First-principles data

Compound  Symmetry  Case  Method  Remark  Relative decrease in lattice thermal conductivity κL at 300 K [%]  Additional thermal resistivity at 300 K [m K/kW]
4H-silicon carbide  #186  Fe incorporated on the Si sublattice, 4H polytype, hexagonal (h) Si site, charge -1, 5 unpaired electrons, no free-carrier scattering, 1e20 defects/cm³, averaged over directions  r²SCAN + T-matrix and Boltzmann transport  this method missed its lab check on dopants that give free carriers; the defect's scattering is probably a little low; leaves out scattering by the defect's spin or reorientation  47  2.0